Task: estimate the r²SCAN+rVV10 on r²SCAN geometries result for the recoil ejection of O from the surface of initially clean Cu(111) with 9.1 O atoms added per nm² (O recoil perpendicular to and away from the surface, site 1.45 Å below the outermost atom, 4 O–Cu surface bonds, cell area 0.66 nm², 0 K) (remark: the same calculation in r2SCAN missed its lab check on differences between elements' cohesive energies).
Answer: rigid dissociation energy for loss of neutral O (no atoms relaxed) 6.08 eV

Task: estimate the r²SCAN+rVV10 on r²SCAN geometries result for the recoil ejection of Ti from the surface of bare rutile TiO2(110) (kick along the outward normal to the Ti atom, which has 5 Ti-O bonds to the surface and lies 1.44 Å below the highest atom, 1.15 nm² cell at 0 K) (remark: not checked against measurements; the free atom's calculated spin isn't the real one's).
Answer: rigid dissociation energy for loss of neutral Ti (no atoms relaxed) 21.15 eV

Task: estimate the r2SCAN result for the recoil ejection of HfCl from the surface of reconstructed bare monoclinic HfO2(001) with O then replaced by 2 Cl at 2.8 per nm² (kick away from the surface along its normal, on HfCl as a whole incl. bridging ligands, 5 Hf-O, 1 Hf-Cl and 1 Cl-Hf anchoring bonds, Hf 3.62 Å below the topmost atom, 1.06 nm² cell, 0 K) (remark: not checked against measurements).
Answer: energy cost of removing a neutral HfCl group with both fragment and surface held rigid 20.99 eV

Q: What does r²SCAN+rVV10 on r²SCAN geometries give for the recoil ejection of In from the surface of clean In0.5Ga0.5As(110) (In recoil perpendicular to and away from the surface, site 0.71 Å below the outermost atom, 3 In–As surface bonds, cell area 1.46 nm², 0 K) (remark: not checked against measurements)?
A: The rigid dissociation energy for loss of neutral In (no atoms relaxed) is 5.56 eV.

Q: What does PBEsol on r²SCAN geometries give for the recoil ejection of AlF from the surface of initially clean Al(111) with 4.8 F atoms added per nm² (AlF with 3 Al-F bonds to the surface given a translational kick straight out along the normal, its Al starting 1.63 Å under the highest atom, in a 0.83 nm² cell at 0 K) (remark: the same calculation in r2SCAN missed its lab check on differences between elements' cohesive energies)?
A: The energy cost of removing a neutral AlF group with both fragment and surface held rigid is 6.38 eV.

Task: estimate the r²SCAN+rVV10 on r²SCAN geometries result for the recoil ejection of F from the surface of initially clean Mo(100) with 15.2 F atoms added per nm² (F recoil perpendicular to and away from the surface, outermost site, 2 F–Mo surface bonds, cell area 0.79 nm², 0 K) (remark: the same calculation in r2SCAN missed its lab check on differences between elements' cohesive energies).
Answer: rigid dissociation energy for loss of neutral F (no atoms relaxed) 4.82 eV

Q: What does HSE06 on r²SCAN geometries give for the recoil ejection of Si(OH) from the surface of amorphous SiO2 bearing OH, in a rearranged configuration (Si(OH) with 3 Si-O bonds to the surface given a translational kick straight out along the normal, its Si starting 1.69 Å under the highest atom, in a 1.45 nm² cell at 0 K) (remark: not checked against measurements; a learned potential made the glass)?
A: The energy cost of removing a neutral Si(OH) group with both fragment and surface held rigid is 15.56 eV.

Q: What does RPBE on r²SCAN geometries give for the recoil ejection of W from the surface of p(2×1)-O/W(110) with O at 0.5 ML in 3-fold hollow sites (kick along the outward normal to W, 10 W-W and 2 W-O bonds to the surface, 1.14 Å below the highest atom, 1.13 nm² cell at 0 K) (remark: the same calculation in r2SCAN missed its lab check on differences between elements' cohesive energies; the free atom's calculated spin isn't the real one's)?
A: The rigid dissociation energy for loss of neutral W (no atoms relaxed) is 10.36 eV.